DFT results

According to transition-state theory on r2SCAN+rVV10, the reaction Ru(tmm)(CO)3 → Ru(tmm)(CO)2* + CO (Ru(tmm)(CO)3 = tricarbonyl(trimethylenemethane)ruthenium) at a full inhibitor layer of butanoic acid (bound by nPrCOOH + NH2* → C4H7O2* + NH3; 4.3 per nm²) on amorphous Si3N4 with 4.3 NH2 and 4.3 NH per nm² (1.16 nm² cell, gas at 10 Pa) (remark: not checked against measurements; from a constrained structure, not a true saddle; its edge-sharing tetrahedra may be unusually reactive; one patch of a glass that a learned potential made; the final products' energy is unknown; the slab has a lower form; with estimated vibrations) has a log10(r_net / s⁻¹) per site at 150 °C, competing reactions neglected of -36.4, a log10(r_net / s⁻¹) per site at 250 °C, competing reactions neglected of -29.5 and a log10(r_net / s⁻¹) per site at 350 °C, competing reactions neglected of -24.7.